We ran PET-OMat-S (machine-learned potential) on GeBi2Se2Te2 [R3m] (remark: doubtful: it includes the strain energy of another functional's geometry) and found that its formation energy is -0.23 eV/atom. When a neutral In vacancy (site 2 of 2) in Sc2In2AlN5 [R3m] (simulation box of 40 atoms) is calculated with DFT-r2SCAN (remark: doubtful: the moment doesn't fit the electron count, so bands are partly filled on this k-mesh), the net spin moment of the cell is 1.815 μB and the largest spin moment on one atom is 0.234 μB. We ran DFT-PBE on HfTiNi2Sn2 [Pmn2_1] and found that its theoretical widest gap near the Fermi level is 0.415 eV and its theoretical gap between filled and empty levels is 0.415 eV. When a film, in (001) orientation, of Fe (~13 Å thick, outermost Fe replaced by Ta) is calculated with WC, the density of states within about 0.2 eV of the Fermi level is 0.974 states/eV per atom, the spin polarisation near the Fermi level is 16.58 % and the largest spin moment on one atom is 2.375 μB. When Pb (Fm-3m) is measured, the work function is 4.01 eV (photoelectric). We ran PW91 on the (001) surface of Pb [Fm-3m] (9.8 Å film) and found that its work function is 4.05 eV. We ran DFT-PBE on a Te substitutional on As (next to 4 Ga) in Ga2AlAs3 [P3m1] (1 out of 12) (remark: doubtful) and found that its substitution energy is 0.76 eV. When CsPbBrCl2 perovskite [P4/mmm] is calculated with PET-OMAD-S (machine-learned potential), the volume is 37.1 Å³/atom. We ran SevenNet-l3i5+D3(BJ) (machine-learned potential) on a neutral Ta vacancy (site 1 of 2) in Ta3NbN4 [Cmm2] (pure-element reservoirs, 32-atom supercell) and found that its formation energy is 3.82 eV. When H12CrN4Cl2I [C2/m] is calculated with DFT-PBE, the largest spin moment on one atom is 2.784 μB. When a (11-20)-oriented GdAgS2 surface [R3m] (4.4 Å thick film) is calculated with DFT-PBE, the largest spin moment on one atom is 6.765 μB. When FeCoNi [P3m1] is calculated with DFT-PBEsol, the formation energy is 0.04 eV/atom. When Fe14CoPd [Pm-3m] is calculated with EAM (force field), the volume is 11.8 Å³/atom. When a neutral Ni vacancy (next to 2 Ag and 10 Ni) in Ni7Ag [Fm-3m] (simulation box of 32 atoms) is calculated with DFT-r2SCAN, the mean outward shift of the defect site's first shell of neighbours is -0.010 Å and the largest shift of a host atom is 0.160 Å. When the (11-20) surface of InGa4Sb5 [R3m] (4.5 Å film) is calculated with DFT-PBE, the surface energy is 0.32 J/m2. We ran HSEsol on the (11-20) surface of Mg2CdZn2S5 [R3m] (7.9 Å film) and found that its theoretical smallest direct gap is 3.534 eV. We ran PBEsol+U on Cu4I3Br [P-43m] and found that its electron effective mass is 0.18 m_e. When hexagonal MgB2 is calculated with DFT-PBE, the density of states within about 0.4 eV of the Fermi level is 0.224 states/eV per atom. We ran DFT-PBEsol on a (100)-oriented In3PAsSb surface [Imm2] (8.7 Å thick film) and found that its ionization potential is 4.70 eV. When Zn3CdCl8 [R-3m] is calculated with r2SCAN+D3(BJ), the electron effective mass is 0.38 m_e. When Al0.25Ga0.75N (alloy, amorphous) is measured, the optical gap is 4.1 eV (film, from transmission cutoff near 300 nm, UV-visible transmission). When Ga3AlN4 [P3m1] is calculated with HSE06@PBE, the theoretical band gap is 3.39 eV. When a (010)-oriented Pb6SeS5 surface [C2/m] (19.2 Å thick film) is calculated with DFT-HSE06, the electron affinity is 3.93 eV. We ran DFT-PBEsol on WIrO4 [Cmmm] and found that its density of states within about 0.2 eV of the Fermi level is 0.269 states/eV per atom, its shear modulus (Hill average) is 92.40 GPa, its Young's modulus (Hill average) is 250.8 GPa, its Poisson's ratio (Hill average) is 0.357, its longitudinal speed of sound in a polycrystal is 6.130 km/s and its transverse speed of sound in a polycrystal is 2.888 km/s. Experimentally, GaSb (F-43m) has an ionisation energy of 4.71 eV (photothreshold). We ran WC on a (10-10)-oriented wurtzite GaSb surface [P6_3mc] (14.9 Å thick film) and found that its ionization potential is 4.46 eV. When a (10-10)-oriented hcp Hf surface (16.6 Å thick film) is calculated with DFT-PBEsol (remark: doubtful: it includes the strain energy of another functional's geometry), the surface energy is 2.02 J/m2.